DFT results

ScIn2Al [P4/mmm] / SCAN (remark: doubtful: it includes the strain energy of another functional's geometry) / formation energy: -0.45 eV per atom
hexagonal Ag-Au-Al compound AgAu2Al [P6_3/mmc, no. 194] / hybrid DFT (HSE06) / formation energy: -0.19 eV per atom
tetragonal TiVN (titanium vanadium nitride) [P4/nmm, no. 129] / RPA@r²SCAN / formation energy: -1.21 eV per atom
Hf3TiGe2 [Fmm2] / DFT (r2SCAN) / formation energy: -0.67 eV per atom
Ba4Si3O10 [I4/mmm] / DFT (PBEsol) / formation energy: -2.72 eV per atom
monoclinic Mg2HfZrN4 (magnesium hafnium zirconium nitride) [P2/m, no. 10] / PET-OMat-S (machine-learned potential) / formation energy: -1.48 eV per atom
tetragonal Hf2GeAs3 [P-4m2, no. 115] / DFT (PBEsol) / formation energy: -0.78 eV per atom
Hf4CoAg [P4/mmm] / WC (remark: doubtful: it includes the strain energy of another functional's geometry) / formation energy: -0.18 eV per atom
Ta2AlC [R3m] / PET-OMat-S (machine-learned potential) / formation energy: -0.55 eV per atom
AgCdHgGaTe4 [I-4] / hybrid DFT (HSE06) / formation energy: -0.42 eV per atom
tetragonal Pb4HgS3Se2 [I4mm, no. 107] / r²SCAN+SOC / formation energy: -0.46 eV per atom
rhombohedral Ba4CaTe5 (barium calcium telluride) [R-3m, no. 166] / hybrid DFT (HSE06) / formation energy: -1.99 eV per atom